We ran r2SCAN on r2SCAN+rVV10 geometries on a surface Ir atom (bonded to 9 Ir, and to N of the adsorbate; 0.1 Å above the adsorbate-free surface's top heavy atom; one of 2 alike) beside intact adsorbed N2H4 on bare Ir(111) (coverage 0.98 per nm²) and found that its Ir Bader charge (ground state) is 0.09 e and its final-state Bader charge of Ir, including the core-hole charge is -0.07 e.